Simulation summary

GAM predicts that Ba4Zn2AgAl in Pmm2 (remark: doubtful: it includes the strain energy of another functional's geometry) has an E_f of 0.20 eV atom⁻¹. r²SCAN gives Mg2Sc3Hf in #123 a bulk modulus B0 of 58 GPa. r2SCAN+rVV10 predicts that In substituting for Zn in Ca3ZnO in R-3m (1 in 7) has a density of states N(E) averaged over approximately EF ± 0.4 eV of 0.533 states/eV per atom. PBEsol predicts that the neutral V_Ca defect in Ca2RhN2 in #139 (25 atoms/cell) has a density of states N(E) averaged over approximately EF ± 0.4 eV of 0.663 states/eV per atom. r²SCAN gives the Au_Ga defect in NaCl-type GaTe (sublattice concentration 1/16) (remark: doubtful) a substitutional energy of 0.23 eV. HSE06+D3 gives the Mo_Ge defect in GeS2 in #137 (sublattice concentration 1/8) a calculated largest gap near EF of 0.938 eV and a calculated gap between the highest occupied and lowest unoccupied levels of 0.938 eV. Measurements on undoped GeS2 (amorphous) find an optical gap of 3.2 eV (298 K, approximate). r²SCAN gives CsHg2TlTe4 in #23 a median optical excitation energy of 3.573 eV. HSE06 predicts that K2CdSnS4(001) surface in #121 (16.8 Å thick layer) has a surface formation energy of 0.77 J/m2. PBEsol gives MnCoPtAl in #216 a density of states N(E) averaged over approximately EF ± 0.2 eV of 0.235 states/eV per atom, a mean Fermi velocity ⟨vF⟩ of 6.914 10⁵ m/s, a spin polarization near the Fermi level of 83.16 %, a Voigt–Reuss–Hill shear modulus of 84.13 GPa, an E_VRH of 221.8 GPa and an elastic constant C11 of 264.4 GPa. vdW-DF gives Y3Zn2Ga(11-20) surface in #164 (10.0 Å thick layer) (remark: doubtful: it includes the strain energy of another functional's geometry) a surface formation energy of 1.15 J/m2. mBEEF gives Ir substituting for Si (site 3 of 4) in 8H-SiC in P63mc (12.5% Ir) (remark: doubtful) a total spin moment ms of the cell of 0.100 Bohr magnetons and a largest on-site spin moment of 0.077 Bohr magnetons. HSE06 predicts that Sc5As4S(110) surface in #87 (12.0 Å thick layer) has a WF of 3.79 eV. rVV10 gives a sheet of BiSbTe3 in Pmn21 (2 layers) an effective mass of electrons of 0.16 m_e. PBEsol gives LaRuIrGa2(100) surface in #119 (8.7 Å thick layer) a mean NN distance of 2.550 Å, a film thickness measured between the outermost atomic centers of 7.100 Å and a shortest interatomic distance d_min of 2.431 Å. r2SCAN+SOC gives a neutral Ba-on-In antisite in Ba9In4N in P-1 (28-atom cell) a density of states N(E) averaged over approximately EF ± 0.4 eV of 0.890 states/eV per atom. HSE06 gives a neutral Al-on-Ge antisite in Y3Al4Ge2 in P31m (27-atom cell) (remark: doubtful: the average over energy may be far from the value at the Fermi level itself, and can even change the other way) a density of states N(E) averaged over approximately EF ± 0.4 eV of 0.339 states/eV per atom. MS-PBEl predicts that the neutral Va_V defect in Zr2VCo3 in #166 (24 atoms/cell) has a density of states N(E) averaged over approximately EF ± 0.4 eV of 0.881 states/eV per atom. PBEsol predicts that the neutral Xe_i defect in Y5Ge3 in #193 (32 atoms/cell) has a density of states N(E) averaged over approximately EF ± 0.4 eV of 0.694 states/eV per atom. r²SCAN gives ScCuIn(10-10) surface in #189 (19.0 Å thick layer) a surface formation energy of 1.54 J/m2. r2SCAN+SOC gives Rh3Pd in P4/mmm a density of states N(E) averaged over approximately EF ± 0.2 eV of 1.433 states/eV per atom and a mean Fermi velocity ⟨vF⟩ of 3.590 10⁵ m/s. PBEsol predicts that Ti6MoWSi8 in Cmmm has a density of states N(E) averaged over approximately EF ± 0.4 eV of 0.605 states/eV per atom and a Ti3MoSi4–Ti3WSi4 mixing energy (Pmmm endmembers as reference) of -0.469 meV/atom. HSE06 gives Ca2MnO4(010) surface in #55 (13.9 Å thick layer) a largest on-site spin moment of 2.823 Bohr magnetons. optPBE-vdW gives a neutral Nb vacancy in Nb2CN in Cmc21 (32-atom cell) a density of states N(E) averaged over approximately EF ± 0.4 eV of 0.476 states/eV per atom. PBEsol gives a neutral Li vacancy (site 2 of 3) in Li3MoO3F3 in R3 (40-atom cell) a calculated largest gap near EF of 3.952 eV and a calculated gap between the highest occupied and lowest unoccupied levels of 0.000 eV.